GaAl7Co2Rh2Ir4 (C2/m), close pair | r²SCAN | shortest distance between the two Ga atoms 2.938 Å